monoclinic O12 P4 Ti1 [C2/c] was studied in r²SCAN, where its mean Bader basin volume (Ti) equals 6.8 Å³, its mean Bader basin volume (P) equals 2.9 Å³ and its mean Bader basin volume (O) equals 16.0 Å³. Within r²SCAN, cubic Ag1 Co4 Se8 [F-43m] is found to have a mean Bader basin volume (Ag) of 21.3 Å³, a mean Bader basin volume (Co) of 10.4 Å³ and a mean Bader basin volume (Se) of 24.1 Å³. Within r²SCAN, orthorhombic Ca5 Mn1 N5 [Pbcm] is found to have a mean Bader basin volume (Ca) of 13.1 Å³, a mean Bader basin volume (Mn) of 8.7 Å³ and a mean Bader basin volume (N) of 18.3 Å³. PdZn2In [P63/mmc] was studied in r²SCAN, where its mean Bader basin volume (Pd) equals 19.5 Å³, its mean Bader basin volume (Zn) equals 15.1 Å³ and its mean Bader basin volume (In) equals 19.2 Å³. Within r²SCAN, Pd12Cu3Ga [P4/mmm] is found to have a mean Bader basin volume (Pd) of 15.2 Å³, a mean Bader basin volume (Cu) of 11.2 Å³ and a mean Bader basin volume (Ga) of 11.7 Å³. Within r²SCAN, orthorhombic Dy1 Ga1 [Cmcm] is found to have a mean Bader basin volume (Dy) of 19.5 Å³ and a mean Bader basin volume (Ga) of 27.8 Å³. Within r²SCAN, rhombohedral Co3 Fe1 Zr2 [R-3m] is found to have a mean Bader basin volume (Zr) of 14.0 Å³, a mean Bader basin volume (Fe) of 13.8 Å³ and a mean Bader basin volume (Co) of 14.6 Å³. cubic Rh3 Sb1 [Pm-3m] was studied in r²SCAN, where its mean Bader basin volume (Rh) equals 15.1 Å³ and its mean Bader basin volume (Sb) equals 15.3 Å³. Within r²SCAN, Pd6SiBi2 [Immm] is found to have a mean Bader basin volume (Pd) of 18.9 Å³, a mean Bader basin volume (Si) of 10.0 Å³ and a mean Bader basin volume (Bi) of 23.0 Å³. Within r2SCAN+rVV10, triclinic C18H34N4O10U [P-1] is found to have a mean Bader basin volume (N) of 8.2 Å³, a mean Bader basin volume (H) of 6.5 Å³, a mean Bader basin volume (U) of 14.6 Å³, a mean Bader basin volume (C) of 8.2 Å³ and a mean Bader basin volume (O) of 16.1 Å³. rhombohedral Ba1 Bi2 Hf1 [R-3m] was studied in r2SCAN+rVV10, where its mean Bader basin volume (Ba) equals 29.5 Å³, its mean Bader basin volume (Hf) equals 18.1 Å³ and its mean Bader basin volume (Bi) equals 43.5 Å³. tetragonal Al1 Ir2 Mn1 [P4/mmm] was studied in r²SCAN, where its mean Bader basin volume (Ir) equals 20.6 Å³, its mean Bader basin volume (Mn) equals 9.4 Å³ and its mean Bader basin volume (Al) equals 4.2 Å³. Within r²SCAN, rhombohedral Al3 Mg2 Pd1 [R-3m] is found to have a mean Bader basin volume (Mg) of 6.5 Å³, a mean Bader basin volume (Pd) of 32.2 Å³ and a mean Bader basin volume (Al) of 19.3 Å³. tetragonal Ca2 Pd1 Rh4 Sb3 [P-4m2] was studied in r²SCAN, where its mean Bader basin volume (Ca) equals 14.0 Å³, its mean Bader basin volume (Rh) equals 21.5 Å³, its mean Bader basin volume (Pd) equals 19.4 Å³ and its mean Bader basin volume (Sb) equals 23.1 Å³. Rb5CeO4 [Cmmm] was studied in r2SCAN+rVV10, where its mean Bader basin volume (Rb) equals 35.2 Å³, its mean Bader basin volume (Ce) equals 16.8 Å³ and its mean Bader basin volume (O) equals 18.1 Å³. Within r²SCAN, triclinic Ni2 Rh1 Se4 [P-1] is found to have a mean Bader basin volume (Ni) of 11.5 Å³, a mean Bader basin volume (Rh) of 15.6 Å³ and a mean Bader basin volume (Se) of 21.2 Å³.